* NpSbSe (space group P4/nmm, #129): PET-OMat-S (machine-learned potential) modulus of rigidity (Hill average) 42.51 GPa, aggregate Young's modulus Y (VRH) 102.5 GPa, C11 115.5 GPa, C12 67.81 GPa, C13 16.38 GPa, C33 103.4 GPa
* Zr5GaSn2 (space group I4/mcm, #140): PET-OMat-S (machine-learned potential) modulus of rigidity (Hill average) 45.24 GPa, aggregate Young's modulus Y (VRH) 118.8 GPa, C11 193.2 GPa, C12 79.14 GPa, C13 54.14 GPa, C33 193.7 GPa
* LiSc2NbO6 (space group P2_1/c, #14): PBEsol modulus of rigidity (Hill average) 60.41 GPa, aggregate Young's modulus Y (VRH) 153.4 GPa, ν (Hill average) 0.270, speed of sound (longitudinal, polycrystalline) 6.620 km s⁻¹, isotropic aggregate V_S 3.717 km s⁻¹
* PdZn4 (space group Immm, #71), lattice fixed to that of PdCu4: PET-OMAD-S (machine-learned potential) modulus of rigidity (Hill average) 52.37 GPa, aggregate Young's modulus Y (VRH) 145.9 GPa, ν (Hill average) 0.393, speed of sound (longitudinal, polycrystalline) 5.407 km s⁻¹, isotropic aggregate V_S 2.271 km s⁻¹, Debye temperature from elastic constants 333.7 K
* TiAgZn6 (space group P4/mmm, #123): PET-MAD-S 1.6 (machine-learned potential) modulus of rigidity (Hill average) 38.82 GPa, aggregate Young's modulus Y (VRH) 102.3 GPa, C11 145.4 GPa, C12 57.81 GPa, C13 80.04 GPa, C33 116.0 GPa
* Ti2FeIr2PdTl2 (space group P-4m2, #115): PET-OMat-S (machine-learned potential) modulus of rigidity (Hill average) 64.44 GPa, aggregate Young's modulus Y (VRH) 171.1 GPa, C11 210.9 GPa, C12 128.5 GPa, C13 144.7 GPa, C33 239.3 GPa
* Zn2SnPbAs2Sb2 (space group Ama2, #40): PET-OMAD-S (machine-learned potential) modulus of rigidity (Hill average) 20.00 GPa, aggregate Young's modulus Y (VRH) 52.64 GPa, highest zone-center phonon frequency of the computed cell 245.1 cm^-1, total-energy difference E − E(ordered C2) 6.451 meV atom⁻¹, ν (Hill average) 0.316, speed of sound (longitudinal, polycrystalline) 3.464 km s⁻¹
* GeCO4 (space group I-4, #82): optB88-vdW modulus of rigidity (Hill average) 36.38 GPa, aggregate Young's modulus Y (VRH) 91.93 GPa, C11 116.4 GPa, C12 11.13 GPa, C13 59.64 GPa, C33 102.7 GPa
* Hf3Zr2CrN6 (space group P2/m, #10): PET-OMat-S (machine-learned potential) modulus of rigidity (Hill average) 129.5 GPa, aggregate Young's modulus Y (VRH) 330.7 GPa, ν (Hill average) 0.277, speed of sound (longitudinal, polycrystalline) 6.358 km s⁻¹, isotropic aggregate V_S 3.531 km s⁻¹, Debye temperature from elastic constants 520.6 K
* MnCu3Te4 (space group P-43m, #215): r²SCAN (remark: doubtful) modulus of rigidity (Hill average) 14.91 GPa, aggregate Young's modulus Y (VRH) 38.61 GPa, m_L (most magnetic element) 0.048 μ_B, ν (Hill average) 0.295, speed of sound (longitudinal, polycrystalline) 2.847 km s⁻¹, isotropic aggregate V_S 1.536 km s⁻¹
* Pb5Se5Te (space group C2/m, #12): GFN1-xTB (tight binding) modulus of rigidity (Hill average) 30.01 GPa, aggregate Young's modulus Y (VRH) 77.94 GPa, ν (Hill average) 0.299, speed of sound (longitudinal, polycrystalline) 3.501 km s⁻¹, isotropic aggregate V_S 1.876 km s⁻¹, Debye temperature from elastic constants 206.4 K
* Sr4MgZn3Ge4 (space group Imm2, #44): SevenNet-0 (machine-learned potential) modulus of rigidity (Hill average) 12.89 GPa, aggregate Young's modulus Y (VRH) 34.54 GPa, ν (Hill average) 0.339, speed of sound (longitudinal, polycrystalline) 3.399 km s⁻¹, isotropic aggregate V_S 1.676 km s⁻¹, Debye temperature from elastic constants 189.2 K
* Sr6AgPt (space group P-3): PET-OMat-S (machine-learned potential) modulus of rigidity (Hill average) 9.89 GPa, aggregate Young's modulus Y (VRH) 24.92 GPa, highest zone-center phonon frequency of the computed cell 139.8 cm^-1, total-energy difference E − E(ordered R-3) 9.339 meV atom⁻¹, ν (Hill average) 0.260, speed of sound (longitudinal, polycrystalline) 2.828 km s⁻¹
* In3Al2N3P2 (space group Cm, #8): PET-OMat-S (machine-learned potential) modulus of rigidity (Hill average) 50.35 GPa, aggregate Young's modulus Y (VRH) 129.5 GPa, ν (Hill average) 0.286, empirically predicted hardness H_V 7.602 GPa, speed of sound (longitudinal, polycrystalline) 5.875 km s⁻¹, isotropic aggregate V_S 3.215 km s⁻¹
* NbIr2Ni (space group Cmcm, #63): MACE-MPA-0 (machine-learned potential) modulus of rigidity (Hill average) 123.8 GPa, aggregate Young's modulus Y (VRH) 327.3 GPa, ν (Hill average) 0.322, speed of sound (longitudinal, polycrystalline) 5.494 km s⁻¹, isotropic aggregate V_S 2.816 km s⁻¹, Debye temperature from elastic constants 387.3 K
* Sr2CoB2O6 (space group C2/m, #12): PET-OMat-S (machine-learned potential) modulus of rigidity (Hill average) 42.68 GPa, aggregate Young's modulus Y (VRH) 110.8 GPa, ν (Hill average) 0.298, speed of sound (longitudinal, polycrystalline) 5.752 km s⁻¹, isotropic aggregate V_S 3.083 km s⁻¹, Debye temperature from elastic constants 449.9 K
* Ir2RhAl4 (space group R-3m, #166): PET-OMat-S (machine-learned potential) modulus of rigidity (Hill average) 72.95 GPa, aggregate Young's modulus Y (VRH) 191.5 GPa, C11 284.1 GPa, C12 118.9 GPa, C13 119.4 GPa, C33 252.6 GPa
* AgPSe (space group Pnma, #62): MACE-MPA-0 (machine-learned potential) modulus of rigidity (Hill average) 13.09 GPa, aggregate Young's modulus Y (VRH) 35.63 GPa, ν (Hill average) 0.361, speed of sound (longitudinal, polycrystalline) 3.396 km s⁻¹, isotropic aggregate V_S 1.585 km s⁻¹, Debye temperature from elastic constants 186.5 K
* CuInSn (space group F-43m, #216): PET-OMat-S (machine-learned potential) modulus of rigidity (Hill average) 18.84 GPa, aggregate Young's modulus Y (VRH) 51.36 GPa, C11 93.94 GPa, C12 46.84 GPa, C44 16.22 GPa, ν (Hill average) 0.363
* UZnGa (space group P6_3/mmc, #194): SevenNet-0 (machine-learned potential) modulus of rigidity (Hill average) 32.17 GPa, aggregate Young's modulus Y (VRH) 86.18 GPa, C11 129.9 GPa, C12 83.80 GPa, C13 62.93 GPa, C33 127.6 GPa
* Rh7Ag (space group Fm-3m, #225): PET-OMat-S (machine-learned potential) modulus of rigidity (Hill average) 112.8 GPa, aggregate Young's modulus Y (VRH) 287.4 GPa, C11 316.9 GPa, C12 158.6 GPa, C44 143.1 GPa, ν (Hill average) 0.273
* infinite-layer YNiO2 (space group P4/mmm, #123): HSE06 (remark: doubtful) modulus of rigidity (Hill average) 66.34 GPa, aggregate Young's modulus Y (VRH) 175.4 GPa, C11 370.2 GPa, C12 156.9 GPa, C13 41.20 GPa, C33 297.7 GPa
* VPO5 (space group P4/nmm), started as P4/n: PET-OMAD-S (machine-learned potential) modulus of rigidity (Hill average) 31.58 GPa, aggregate Young's modulus Y (VRH) 78.43 GPa, C11 241.0 GPa, C12 89.96 GPa, C13 15.48 GPa, C33 18.79 GPa
* BiSbO4 (space group I4_1/amd, #141), lattice fixed to that of BiVO4: PET-MAD-S 1.6 (machine-learned potential) modulus of rigidity (Hill average) 30.40 GPa, aggregate Young's modulus Y (VRH) 86.66 GPa, C11 312.0 GPa, C12 99.24 GPa, C13 144.3 GPa, C33 358.5 GPa